Within r2SCAN, Ca2CdO3 (space group Immm) (on the lattice of Ca2MgO3) is found to have an elastic-constant Debye temperature T_D of 569.5 K. Within PET-OMAD-S (machine-learned potential), Al₃N₂P (space group Cmc2₁) is found to have an elastic-constant Debye temperature T_D of 775.4 K. CGe₃Si₂ (space group Cm) was studied in SevenNet-0 (machine-learned potential) (remark: doubtful: it relaxed to a cell whose proportions differ from the given one's by over 8%), where its elastic-constant Debye temperature T_D equals 332.0 K. NiAs-type scandium monotelluride was studied in PBEsol, where its elastic-constant Debye temperature T_D equals 284.5 K. Within PBEsol, Au₄GaY (space group Cmmm) is found to have an elastic-constant Debye temperature T_D of 194.6 K. Within PET-MAD-S 1.6 (machine-learned potential), AlGa₂N₂P (space group Imm2) is found to have an elastic-constant Debye temperature T_D of 584.8 K. Within PET-MAD-S 1.6 (machine-learned potential), Rh₃W (space group Pm-3m) is found to have an elastic-constant Debye temperature T_D of 425.5 K. LuV₂ (space group P6/mmm) was studied in PBEsol, where its elastic-constant Debye temperature T_D equals 264.5 K. Within PBEsol, HgMg₂S₂Se (space group P3m1) is found to have an elastic-constant Debye temperature T_D of 218.5 K. Within PBEsol, Cu₃Na₂P₂Rb (space group R-3m) is found to have an elastic-constant Debye temperature T_D of 288.8 K. InPt₃ (space group I4/mmm) was studied in HSE12s, where its elastic-constant Debye temperature T_D equals 218.8 K. In experiments on InPt3 (Cu3Au type, Pm-3m), the Debye temperature is 272 K (calorimetric, extrapolated to 0 K). HfSe2 (space group Pa-3) was studied in rev-vdW-DF2, where its elastic-constant Debye temperature T_D equals 240.9 K.